We ran DFT (PBE) on the (111) surface of bcc columbium (4.8 Å thin film) and found that its average DOS within approximately ±0.2 eV of the Fermi level is 0.910 states/eV per atom.
When the (010) surface of CoNiGeSi in Pmc2₁ (5.8 Å thin film) is calculated with DFT (PBEsol), the average DOS within approximately ±0.2 eV of the Fermi level is 0.446 states/eV per atom.
When ScSn₃ in P6₃/mmc is calculated with DFT (r2SCAN), the average DOS within approximately ±0.2 eV of the Fermi level is 0.590 states/eV per atom.
We ran DFT (PBEsol) on diiron trioxide in R3̄c and found that its average DOS within approximately ±0.2 eV of the Fermi level is 0.778 states/eV per atom, its spin polarisation near the Fermi level is -99.05 % and its largest atomic spin magnetic moment is 0.854 Bohr magnetons. Measurements on Fe2O3 (α, corundum, R-3c) find an ordered moment of 5 μB (for Fe).
We ran WC on the (001) surface of V₄GaS₈ in F4̄3m (9.6 Å thin film) and found that its average DOS within approximately ±0.2 eV of the Fermi level is 0.536 states/eV per atom, its spin polarisation near the Fermi level is 2.29 % and its largest atomic spin magnetic moment is 0.927 Bohr magnetons.
We ran DFT (PBEsol) on the (100) surface of Na₃Sn in I4/mmm (4.8 Å thin film) (remark: doubtful) and found that its average DOS within approximately ±0.2 eV of the Fermi level is 0.520 states/eV per atom.
We ran DFT (PBEsol) on the (110) surface of Heusler Co₂ZnGe (6.0 Å thin film) and found that its average DOS within approximately ±0.2 eV of the Fermi level is 0.968 states/eV per atom.
When the (0001) surface of hcp lutecium (5.5 Å thin film) is calculated with DFT (PBE), the average DOS within approximately ±0.2 eV of the Fermi level is 2.747 states/eV per atom.
When the (112̄0) surface of ordered Ge₀.₅Si₂.₅C in R3m (6.5 Å thin film) is calculated with PBE+D3(BJ), the average DOS within approximately ±0.2 eV of the Fermi level is 0.200 states/eV per atom.
We ran DFT (PBEsol) on the (001) surface of gold in Fm3̄m (4.2 Å thin film) and found that its average DOS within approximately ±0.2 eV of the Fermi level is 0.321 states/eV per atom.
When the (110) surface of Heusler VMn₂Al (8.1 Å thin film) is calculated with DFT (PBEsol) (remark: doubtful), the average DOS within approximately ±0.2 eV of the Fermi level is 0.901 states/eV per atom, the spin polarisation near the Fermi level is -35.14 % and the largest atomic spin magnetic moment is 2.319 Bohr magnetons.
We ran DFT (LDA) on the (0001) surface of rhombohedral elemental antimony (11.0 Å thin film) (remark: doubtful) and found that its average DOS within approximately ±0.2 eV of the Fermi level is 0.065 states/eV per atom.
When the (001) surface of Zn2Al3 in C2/m (11.9 Å film) is calculated with DFT (PBEsol), the average DOS within approximately ±0.2 eV of the Fermi level is 0.381 states/eV per atom.
When 3R-TaS2 in R3m is calculated with DFT (PBE), the average DOS within approximately ±0.2 eV of the Fermi level is 0.727 states/eV per atom and the avg. Fermi velocity vF is 2.802 10⁵ m/s.
When the (101̄0) surface of TaMoN₂ in P3̄m1 (5.0 Å thin film) is calculated with DFT (PBE) (remark: doubtful), the average DOS within approximately ±0.2 eV of the Fermi level is 0.349 states/eV per atom.
We ran DFT (PBE) on a (110) thin film of tantalum(IV) carbide (~8 Å thick) and found that its average DOS within approximately ±0.2 eV of the Fermi level is 0.433 states/eV per atom.
When CuRu₃ in Pm3̄m is calculated with DFT (r2SCAN), the average DOS within approximately ±0.2 eV of the Fermi level is 0.887 states/eV per atom, the avg. Fermi velocity vF is 4.666 10⁵ m/s, the spin polarisation near the Fermi level is 3.00 % and the largest atomic spin magnetic moment is 0.957 Bohr magnetons.
We ran revPBE on a (100) film of RuNi (about 8 Å thick ({111} on the underlying cubic axes)) and found that its average DOS within approximately ±0.2 eV of the Fermi level is 1.421 states/eV per atom.
We ran DFT (PBE) on the (001) surface of MoSi2-type Hf₂Cu (22.3 Å thin film) and found that its average DOS within approximately ±0.2 eV of the Fermi level is 1.159 states/eV per atom.
When InBP₂ in R3m is calculated with DFT (LDA), the average DOS within approximately ±0.2 eV of the Fermi level is 0.102 states/eV per atom.
When the (110) surface of TiAg in P4/nmm (8.0 Å film) is calculated with DFT (LDA), the average DOS within approximately ±0.2 eV of the Fermi level is 1.143 states/eV per atom.
When the (100) surface of ordered PtGe₀.₅Si₀.₅ in Pmn2₁ (9.1 Å thin film) is calculated with RPBE (remark: doubtful), the average DOS within approximately ±0.2 eV of the Fermi level is 0.405 states/eV per atom.
When a (001) thin film of elemental iron (~13 Å thick) is calculated with DFT (PBE), the average DOS within approximately ±0.2 eV of the Fermi level is 1.162 states/eV per atom, the spin polarisation near the Fermi level is -3.57 % and the largest atomic spin magnetic moment is 2.896 Bohr magnetons.
We ran DFT (LDA) on the (110) surface of fcc titanium (22.9 Å thin film) and found that its average DOS within approximately ±0.2 eV of the Fermi level is 1.649 states/eV per atom.
When the (001) surface of PdSi in P213 (4.9 Å film) is calculated with DFT (PBEsol), the average DOS within approximately ±0.2 eV of the Fermi level is 0.293 states/eV per atom.
When a (010) thin film of Ga₃Sn (film thickness ~8 Å, plane indexed on the ordered lattice, Zn replacing the outermost Sn atoms) is calculated with DFT (PBE), the average DOS within approximately ±0.2 eV of the Fermi level is 0.423 states/eV per atom.
When Ca₂GaSn in Amm2 is calculated with DFT (PBE), the average DOS within approximately ±0.2 eV of the Fermi level is 0.323 states/eV per atom and the avg. Fermi velocity vF is 4.380 10⁵ m/s.
We ran DFT (PBE) on the (001) surface of lithium nickel dioxide in I4₁/amd (8.3 Å thin film) and found that its average DOS within approximately ±0.2 eV of the Fermi level is 0.486 states/eV per atom.
We ran WC on the (111) surface of L12 ScPd₃ (6.8 Å thin film) and found that its average DOS within approximately ±0.2 eV of the Fermi level is 0.640 states/eV per atom.
When VWN2 in Imm2 is calculated with DFT (r2SCAN), the average DOS within approximately ±0.2 eV of the Fermi level is 0.521 states/eV per atom and the avg. Fermi velocity vF is 3.893 10⁵ m/s.
We ran PBE+D3(BJ) on MgBi in P6̄m2 and found that its average DOS within approximately ±0.2 eV of the Fermi level is 0.522 states/eV per atom.
When Nb₂Mo₃ in C2/m is calculated with r2SCAN+rVV10, the average DOS within approximately ±0.2 eV of the Fermi level is 0.519 states/eV per atom.